Computed values

| crystal | space group | system | functional | result |
|---|---|---|---|---|
| KMn₂As₂ | I4/mmm, no. 139 | substitutional cobalt on the manganese site (CoMn), sublattice concentration 1/10 | GGA-PBE | average DOS within approximately ±0.4 eV of the Fermi level 0.558 states/eV per atom; spin polarization around the Fermi energy 11.13 %; total spin magnetic moment of the cell 0.260 μ_B; maximum local spin moment 3.058 μ_B |
| ordered Ga₀.₅Al₀.₅N(112̄0) | P3m1, no. 156 | 6.3-Å-thick slab | r2SCAN+rVV10 | electron affinity (EA) 3.56 eV |